Calculated properties

| compound | space group | theory | mean free path of electrons at 300 K [nm] |
|---|---|---|---|
| Zr2TiIn | P4/mmm, No. 123 | phonons alone in PBEsol, at 300 K | 3.7 |